Mn5Si3-type Zr$_5$Si$_3$, (10$\bar{1}$2) surface by r²SCAN+rVV10 → E$_{surf}$ 2.09 J/m²